Computed values

Crystal; Symmetry; System; Method; Result
monoclinic gallium oxide; -; substitutional Hg on the Ga site, charge +1, spin 1, on the Ga site with 6 O at a mean 2.00 Å, about Cs symmetry; PBEsol on HSE06 geometries; "spin population summed over all Ga atoms 0.01 electrons; spin population summed over all Hg atoms 0.41 electrons; spin population summed over all O atoms 1.58 electrons"
wurtzite gallium nitride; P6_3mc, hexagonal; substitutional Li on the Ga site paired with substitutional Mg on the Ga site, q = -1, S = 1, approx. Cs point group; r2SCAN on HSE06 geometries; "spin population summed over all Ga atoms -0.04 electrons; spin population summed over all Li atoms 0.06 electrons; spin population summed over all Mg atoms 0.00 electrons; spin population summed over all N atoms 1.98 electrons"